Calculated properties

Calculations on an In atom (neighbours O at 2.10, 2.12, 2.13, 2.13 and 2.20 Å; nearest metal Ga at 2.91 Å; 2.89 Å from the defect) at interstitial H (charge +1; as a hydroxyl; nearest metals In at 2.6 Å, In at 2.6 Å, In at 2.9 Å, Ga at 3.1 Å and In at 3.1 Å) in reduced-density amorphous InGaZnO₄ (ρ = 5.24 g cm⁻³) with HSE06 ΔSCF on r2SCAN geometries (remark: not checked against measurements; a learned potential made the glass; without the cell's charged background, about 0.2 eV higher per unit of positive charge) yield an In 3d core-level binding energy shift relative to the In average in the defect-free film of 0.35 eV.
With HSE06 ΔSCF on r2SCAN geometries, we obtain for an In atom (with a share of the trapped electrons; neighbours O at 2.09, 2.22, 2.25 and 2.47 Å; nearest metal Zn at 2.91 Å; 3.88 Å from the defect) at an O vacancy holding one H (charge -1; as H on metal; the missing O was bonded to 1 In and 3 Zn; nearest metals Zn at 2.0 Å, Zn at 2.1 Å, Zn at 2.4 Å, In at 2.5 Å and Zn at 3.1 Å) in amorphous In-Zn-O with In:Zn = 1:3 (remark: not checked against measurements; a learned potential made the glass; it may ionize in a larger cell; metals trap two of the electrons, and in HSE06 such forms are almost never as stable as charge +1; includes a lasting rearrangement of the glass; without the cell's charged background, about 0.2 eV higher per unit of positive charge) an In 3d core-level binding energy shift relative to the In average in the defect-free film of -0.83 eV.
Calculations on an In atom (neighbours O at 2.07, 2.12, 2.18 and 2.19 Å; H at 1.78 Å; nearest metal Zn at 3.20 Å; 1.78 Å from the defect) at interstitial H (charge -1; as H on metal; nearest metals In at 1.8 Å, Zn at 1.8 Å, Ga at 2.8 Å, In at 2.9 Å and Zn at 3.0 Å) in amorphous In-Ga-Zn oxide (In:Ga:Zn = 4:2:3) with r2SCAN ΔSCF (remark: not checked against measurements; a learned potential made the glass; usually not the lowest form at this charge; without the cell's charged background, about 0.2 eV higher per unit of positive charge) yield an In 3d core-level binding energy shift relative to the In average in the defect-free film of -0.05 eV.
With HSE06 ΔSCF on r2SCAN geometries, we obtain for an In atom (neighbours O at 2.14, 2.15, 2.22 and 2.27 Å; H at 1.77 Å; nearest metal Ga at 2.98 Å; 1.77 Å from the defect) at an O vacancy holding one H (charge +1; as H on metal; the missing O was bonded to 2 In and 1 Zn; nearest metals In at 1.9 Å, Zn at 2.3 Å, In at 2.6 Å, Ga at 2.9 Å and Ga at 3.3 Å) in a-InGaZnO (In:Ga:Zn = 3:2:1) (remark: not checked against measurements; a learned potential made the glass; includes a lasting rearrangement of the glass; without the cell's charged background, about 0.2 eV higher per unit of positive charge) an In 3d core-level binding energy shift relative to the In average in the defect-free film of 0.85 eV.
Calculations on an In atom (with a share of the trapped electrons; neighbours O at 2.12, 2.19, 2.20, 2.23 and 2.29 Å; nearest metal Zn at 3.06 Å; 2.15 Å from the defect) at an O vacancy (charge 0; the missing O was bonded to 2 In and 1 Ga; nearest metals Ga at 1.8 Å, In at 2.1 Å, In at 2.6 Å, In at 3.1 Å and In at 3.2 Å) in a-InGaZnO (In:Ga:Zn = 10:1:1) with LAK ΔSCF on r2SCAN geometries (remark: not checked against measurements; a learned potential made the glass; it may ionize in a larger cell) yield an In 3d core-level binding energy shift relative to the In average in the defect-free film of -0.41 eV.
With r2SCAN ΔSCF, we obtain for an In atom (neighbours O at 2.05, 2.06, 2.09, 2.21 and 2.31 Å; nearest metal Zn at 3.14 Å) in a-InGaZnO (In:Ga:Zn = 3:1:2) (defect-free, melt-quenched sample 5) (remark: not checked against measurements; a learned potential made the glass) an In 3d core-level binding energy shift relative to the In average in the defect-free film of -0.14 eV.
Calculations on the S_O defect in bixbyite In₂O₃ (charge 0, atom: In with 5 O at 2.10 to 2.29 Å and 1 S at 2.49 Å, 2.5 Å from the defect) with HSE06 ΔSCF on r2SCAN geometries (remark: such values missed their lab check, which had only other elements) yield an In 3d binding energy shift with respect to the corresponding site in the pristine bulk of 0.10 eV and an In 3d XPS chemical shift vs. the mean of all indium sites in the defect-free crystal of 0.12 eV.
Calculations on an In atom (neighbours O at 2.12, 2.13, 2.13, 2.19, 2.25 and 2.28 Å; nearest metal In at 3.19 Å) in amorphous In-Ga-O with In:Ga = 3:1 (defect-free, melt-quenched sample 3) with LAK ΔSCF on r2SCAN geometries (remark: not checked against measurements; a learned potential made the glass) yield an In 3d core-level binding energy shift relative to the In average in the defect-free film of -0.33 eV.
With r2SCAN ΔSCF on HSE06 geometries, we obtain for an In atom (bonded to 5 O at 2.10 to 2.25 Å; 0.7 Å into the amorphous In3GaZn2O8 from the interface) in a stack of bilayer of a-Al₂O₃ on top of a-In₃GaZn₂O₈ (remark: atoms' shifts narrowly missed their lab check; one small model of the interface) an In 3d core-electron binding energy shift (ΔCEBE), with the a-In₃GaZn₂O₈ interior average set to zero of 0.64 eV.
Calculations on an In atom (neighbours O at 2.11, 2.14, 2.21, 2.25 and 2.27 Å; H at 2.00 Å; nearest metal Ga at 3.19 Å; 2.0 Å from the defect) at interstitial H (charge -1; as H on metal; nearest metals In at 2.0 Å, In at 2.1 Å, In at 2.3 Å, Zn at 2.8 Å and Ga at 3.4 Å) in a-InGaZnO (In:Ga:Zn = 5:1:3) with r2SCAN ΔSCF (remark: not checked against measurements; a learned potential made the glass; usually not the lowest form at this charge; without the cell's charged background, about 0.2 eV higher per unit of positive charge) yield an In 3d core-level binding energy shift relative to the In average in the defect-free film of 0.00 eV.
Calculations on an In atom (with a share of the trapped electrons; neighbours O at 2.23, 2.37, 2.50 and 2.50 Å; nearest metal Zn at 2.98 Å; 2.7 Å from the defect) at interstitial H (charge -1; as a hydroxyl; nearest metals Zn at 2.5 Å, In at 2.7 Å, Ga at 2.8 Å, In at 2.8 Å and In at 3.0 Å) in amorphous In-Ga-Zn oxide (In:Ga:Zn = 1:3:2) with LAK ΔSCF on r2SCAN geometries (remark: not checked against measurements; a learned potential made the glass; metals trap two of the electrons, and in HSE06 such forms are almost never as stable as charge +1; includes a lasting rearrangement of the glass; without the cell's charged background, about 0.2 eV higher per unit of positive charge) yield an In 3d core-level binding energy shift relative to the In average in the defect-free film of -0.23 eV.
With r2SCAN ΔSCF, we obtain for an In atom (with a share of the trapped electrons; neighbours O at 2.06, 2.20, 2.25 and 2.38 Å; nearest metal In at 2.92 Å; 1.62 Å from the defect) at an O vacancy holding one H (charge -1; as H on metal; the missing O was bonded to 3 In and 1 Ga; nearest metals In at 1.6 Å, In at 1.7 Å, In at 2.5 Å, In at 3.3 Å and In at 3.4 Å) in a-InGaZnO (In:Ga:Zn = 4:1:1) (remark: not checked against measurements; a learned potential made the glass; it may ionize in a larger cell; metals trap two of the electrons, and in HSE06 such forms are almost never as stable as charge +1; without the cell's charged background, about 0.2 eV higher per unit of positive charge) an In 3d core-level binding energy shift relative to the In average in the defect-free film of -0.79 eV.
Calculations on a metal with a share of the trapped electrons at an O vacancy holding one H (charge -1; with two electrons trapped on metals) in amorphous In-Zn oxide (In:Zn = 1:1) with HSE06 ΔSCF on r2SCAN geometries (remark: not checked against measurements; a learned potential made the glass; without the cell's charged background, about 0.2 eV higher per unit of positive charge; most sites may ionize in a larger cell; some sites aren't minima in HSE06; most sites are probably less stable than at charge +1) yield an In 3d BE shift vs. the defect-free film's In mean (average of 8 In sites) of -0.37 eV, a lowest In 3d chemical shift from the mean indium binding energy in the defect-free film (8 sites where the atom is indium) of -0.70 eV and an In 3d chemical shift with respect to the average In 3d binding energy in the defect-free film, highest of 8 sites where that atom is indium of -0.03 eV.
Calculations on an In atom (with a share of the trapped electrons; neighbours O at 2.14, 2.14 and 2.29 Å; nearest metal Zn at 2.63 Å; 3.89 Å from the defect) at interstitial H (charge -1; as a hydroxyl; nearest metals Zn at 2.3 Å, Zn at 2.4 Å, In at 2.5 Å, Zn at 2.8 Å and Zn at 3.1 Å) in a-InGaZnO (In:Ga:Zn = 1:1:2) with LAK ΔSCF on r2SCAN geometries (remark: not checked against measurements; a learned potential made the glass; metals trap two of the electrons, and in HSE06 such forms are almost never as stable as charge +1; without the cell's charged background, about 0.2 eV higher per unit of positive charge) yield an In 3d core-level binding energy shift relative to the In average in the defect-free film of -0.24 eV.
With PBEsol ΔSCF on r2SCAN geometries, we obtain for the N_P defect in InP (charge 0, atom: In with 1 N at 2.25 Å and 3 P at 2.59 Å, 2.2 Å from the defect) (remark: such values missed their lab check, which had only other elements; one k-point can split like atoms by about 0.3 eV) an In 3d core-level shift relative to the perfect crystal of 0.11 eV.
With r2SCAN ΔSCF, we obtain for an In atom (neighbours O at 2.04, 2.10, 2.17 and 2.33 Å; H at 1.80 and 2.35 Å; nearest metal Zn at 2.98 Å; 1.8 Å from the defect) at an O vacancy holding two H (charge 0; as two H on metals; the missing O was bonded to 3 In; nearest metals In at 2.0 Å, In at 2.3 Å, In at 2.8 Å, Zn at 3.5 Å and Zn at 3.6 Å) in amorphous In-Zn-O with In:Zn = 1:5 (remark: not checked against measurements; a learned potential made the glass) an In 3d core-level binding energy shift relative to the In average in the defect-free film of -0.01 eV.
Calculations on an In atom (neighbours O at 2.12, 2.17, 2.17, 2.20, 2.21 and 2.24 Å; nearest metal Zn at 3.02 Å) in amorphous In-Zn-O with In:Zn = 2:1 (defect-free, melt-quenched sample 1) with HSE06 ΔSCF on r2SCAN geometries (remark: not checked against measurements; a learned potential made the glass) yield an In 3d core-level binding energy shift relative to the In average in the defect-free film of -0.26 eV.
With LAK ΔSCF on r2SCAN geometries, we obtain for an In atom (with a share of the trapped electrons; neighbours O at 2.10, 2.18, 2.35 and 2.52 Å; nearest metal Ga at 2.77 Å; 2.86 Å from the defect) at interstitial H (charge -1; as a hydroxyl; nearest metals Ga at 2.4 Å, Zn at 2.6 Å, Ga at 2.6 Å, Ga at 2.6 Å and In at 2.9 Å) in a-InGaZnO (In:Ga:Zn = 2:1:1) (remark: not checked against measurements; a learned potential made the glass; the structure isn't a minimum in HSE06; metals trap two of the electrons, and in HSE06 such forms are almost never as stable as charge +1; includes a lasting rearrangement of the glass; without the cell's charged background, about 0.2 eV higher per unit of positive charge) an In 3d core-level binding energy shift relative to the In average in the defect-free film of 0.22 eV.
Calculations on an In atom (with a share of the trapped electrons; neighbours O at 2.09, 2.12 and 2.21 Å; nearest metal Ga at 2.56 Å; 6.19 Å from the defect) at interstitial H (charge -1; as a hydroxyl; nearest metals Zn at 2.3 Å, Ga at 2.4 Å, Zn at 2.9 Å, In at 2.9 Å and Ga at 3.0 Å) in a-InGaZnO (In:Ga:Zn = 1:2:1) with r2SCAN ΔSCF (remark: not checked against measurements; a learned potential made the glass; metals trap two of the electrons, and in HSE06 such forms are almost never as stable as charge +1; includes a lasting rearrangement of the glass; without the cell's charged background, about 0.2 eV higher per unit of positive charge) yield an In 3d core-level binding energy shift relative to the In average in the defect-free film of -0.10 eV.
With LAK ΔSCF on r2SCAN geometries, we obtain for an In atom (with a share of the trapped electrons; neighbours O at 2.14, 2.16 and 2.17 Å; nearest metal Ga at 2.67 Å; 3.5 Å from the defect) at interstitial H (charge -1; as a hydroxyl; nearest metals Ga at 2.4 Å, Ga at 2.5 Å, In at 2.7 Å, In at 2.7 Å and Ga at 2.7 Å) in amorphous In-Ga oxide (In:Ga = 1:1) (remark: not checked against measurements; a learned potential made the glass; metals trap two of the electrons, and in HSE06 such forms are almost never as stable as charge +1; includes a lasting rearrangement of the glass; without the cell's charged background, about 0.2 eV higher per unit of positive charge) an In 3d core-level binding energy shift relative to the In average in the defect-free film of -0.51 eV.
Calculations on an In atom (with a share of the trapped electrons; neighbours O at 2.14, 2.19, 2.31 and 2.36 Å; nearest metal In at 2.84 Å; 1.7 Å from the defect) at an O vacancy (charge 0; the missing O was bonded to 2 In and 1 Ga; nearest metals In at 1.7 Å, In at 1.7 Å, Ga at 2.6 Å, Ga at 3.1 Å and Ga at 3.3 Å) in amorphous In-Ga-O with In:Ga = 2:1 with r2SCAN ΔSCF (remark: not checked against measurements; a learned potential made the glass; it may ionize in a larger cell) yield an In 3d core-level binding energy shift relative to the In average in the defect-free film of -0.75 eV.
With LAK ΔSCF on r2SCAN geometries, we obtain for an In atom (with a share of the trapped electrons; neighbours O at 2.16, 2.16 and 2.28 Å; nearest metal Zn at 2.73 Å; 3.01 Å from the defect) at interstitial H (charge -1; as a hydroxyl; nearest metals In at 2.6 Å, Zn at 2.7 Å, In at 2.8 Å, Zn at 2.8 Å and Zn at 2.9 Å) in amorphous In-Zn-O with In:Zn = 1:2 (remark: not checked against measurements; a learned potential made the glass; metals trap two of the electrons, and in HSE06 such forms are almost never as stable as charge +1; includes a lasting rearrangement of the glass; without the cell's charged background, about 0.2 eV higher per unit of positive charge) an In 3d core-level binding energy shift relative to the In average in the defect-free film of 0.30 eV.
Calculations on an In atom (bonded to 4 O at 2.00 to 2.09 Å; 3.4 Å into the amorphous In2O3 from the interface) in a stack of amorphous HfO2 on amorphous In2O3 with PBEsol ΔSCF on HSE06 geometries (remark: atoms' shifts narrowly missed their lab check; one small model of the interface) yield an In 3d core-electron binding energy shift (ΔCEBE), with the a-In₂O₃ interior average set to zero of 0.20 eV, an In 3d BE shift due to initial-state effects, relative to the average BE inside the a-In₂O₃ layer of 0.22 eV and a final-state screening component of the In 3d XPS shift from the mean line in the bulk-like region of the amorphous In₂O₃ of -0.02 eV.
With LAK ΔSCF on r2SCAN geometries, we obtain for an In atom (neighbours O at 2.04, 2.15, 2.16, 2.23 and 2.38 Å; nearest metal Zn at 3.08 Å; 2.85 Å from the defect) at interstitial H (charge +1; as a hydroxyl; nearest metals In at 2.5 Å, Zn at 2.5 Å, Zn at 2.5 Å, Zn at 2.7 Å and In at 2.8 Å) in amorphous In-Ga-Zn oxide (In:Ga:Zn = 1:1:4) (remark: not checked against measurements; a learned potential made the glass; includes a lasting rearrangement of the glass; without the cell's charged background, about 0.2 eV higher per unit of positive charge) an In 3d core-level binding energy shift relative to the In average in the defect-free film of 0.11 eV.